When a surface W atom (bonded to 10 W, and to B of the adsorbate; level with the adsorbate-free surface's top heavy atom) beside the adsorbed product of the step B2H6 → H* + B2H5* (B2H6 dissociates at its B-H bond) on clean W(110) (coverage 0.88 per nm²) is calculated with r2SCAN ΔSCF on r2SCAN+rVV10 geometries (remark: its lab check passed, but had no case like this; the product may have lower forms), the BE(W 4f7/2) relative to the Fermi edge with single-line experimental calibration is 31.14 eV, the W 4f7/2 relative binding energy (substrate line set to zero) is -0.25 eV, the W 4f7/2 CLS in the initial-state approximation, relative to the substrate peak is -0.11 eV and the core-hole screening contribution to the W 4f7/2 BE shift relative to the substrate signal is -0.14 eV.